VNa₂SiO₅ (space group P4/nmm, No. 129) by DFT (PBEsol) → volume 11.7 Å³/atom
Cs2KSb (space group Fm-3m) by r2SCAN+rVV10 → calculated band gap 0.77 eV
CsPd2As2 (space group I4/mmm) by DFT (r2SCAN) → density 6.32 g/cm³, cohesive energy 3.43 eV/atom, states at Fermi level 0.46 per eV per atom
MnGe₅As₂ (space group P3m1, No. 156) by DFT (r2SCAN) → magnetic moment 0.00 μB/atom
KCuF6 (space group R-3) by DFT (r2SCAN) → volume 13.4 Å³/atom
ZrNiAl-type AlPdGd by DFT (r2SCAN) → bulk modulus 97 GPa
LaBe2H7 (space group C2/m) by DFT (r2SCAN) → density 3.14 g/cm³, energy above competing phases -13 meV/atom, cohesive energy 3.13 eV/atom
Sn₂PtBaSb (space group I4mm, No. 107) by DFT (r2SCAN) → formation energy -0.76 eV/atom
Fe9Co16Si7 (space group Fm-3m) by DFT (r2SCAN) → volume 11.0 Å³/atom
NbAgCl₆ (space group R-3, No. 148) by r2SCAN+rVV10 → magnetic moment 0.00 μB/atom
Pt₃Y₂Si (space group P-1, No. 2), spin polarization neglected by DFT (r2SCAN) → formation energy -1.26 eV/atom
HfFe₃Ba₄O₁₂ (space group Cm, No. 8) by hybrid DFT (HSE06) → density 6.94 g/cm³
ULaOF₅ (space group P-6m2, No. 187) by DFT (r2SCAN) → largest atomic moment 1.70 μB, magnetisation 0.00 T, lead of parallel spins over the best other order -54 meV per magnetic atom
BaVO2 (space group P4/mmm) by r2SCAN+U → magnetic moment 0.00 μB/atom
VBaN₂I (space group C222₁, No. 20) by r2SCAN+rVV10 → shear modulus 25.2 GPa, Young's modulus 61.5 GPa
Ru₇Sc₄Ge₂As₄ (space group Fmm2, No. 42) by DFT (r2SCAN) → magnetic moment 0.00 μB/atom
Cd₂LiCsTe₃ (space group Pmm2, No. 25) by DFT (r2SCAN) → volume 35.1 Å³/atom
BaI₂ (space group P-3m1, No. 164) by DFT (r2SCAN) → formation energy -2.03 eV/atom [measured: BaI2 (PbCl2 type, Pnma): formation enthalpy = -144 kcal/mol (298 K)]
AlGaTe₂ (space group Pna2₁, No. 33) by DFT (r2SCAN) → volume 33.0 Å³/atom
K3HgCd2Sb3 (space group P-62m) by HSEsol → magnetic moment 0.00 μB/atom
ZnMnAs (space group P4/nmm, No. 129) by DFT (r2SCAN) → density 6.59 g/cm³, cohesive energy 2.76 eV/atom, states at Fermi level 0.401 per eV per atom
InAu₂Sc₂ (space group P4/mbm, No. 127) by DFT (r2SCAN) → formation energy -0.82 eV/atom
Pt₂YSi₂ (space group I4/mmm, No. 139), spin polarization neglected by DFT (r2SCAN) → bulk modulus 158 GPa
NaBSe₂ (space group I-4, No. 82) by r2SCAN+rVV10 → formation energy -0.58 eV/atom